Calculated properties

| formula | space group | system | theory | computed band gap E_g [eV] |
|---|---|---|---|---|
| ZrMnS₃ | P2₁/m | - | LDA | 0.00 |
| InAgAu₄ | P2/m | - | HISS | 0.00 |
| Pt₂RbS₃ | R3̄m | - | HSE06 | 2.27 |
| Mn3Ir3Co3Pb2Si | Imm2 | - | HSE12s | 0.00 |
| B2 AlY | - | (110) surface, thickness t = 5.0 Å | HSEsol | 0.00 |
| V₂Ti | - | (101̄0) surface slab, roughly 13 Å in thickness, outermost V sites occupied by Ta | HSE06 | 0.00 |
| Ga₄PdSr | Cmcm | - | BLYP | 0.00 |
| Ir2In3 | P-3m1 | (0001) surface, 5.5 Å film | HISS | 0.00 |
| Hg2SSe | I-42d | (110) surface, 6.4 Å film | TASK | 1.46 |
| AuTa | P4/mmm | (101) surface, thickness t = 11.8 Å | HSE06 | 0.00 |
| Cs4ZnAs2 | R-3m | - | r²SCAN | 1.03 |
| Sn3Ge2Se10 | C2/m | sheet, 2 layers | HSE06+D3(BJ) | 0.88 |
| KO3Br | R3m | (11-20) surface, 11.9 Å film | r²SCAN | 4.44 |
| AuAg₆ | Fmmm | - | PBEsol | 0.00 |
| ZnAgPO₄ | I4̄ | (100) surface, thickness t = 12.8 Å | HSE06 | 3.78 |
| Ir3Ni | I4/mmm | - | HISS+SOC | 0.00 |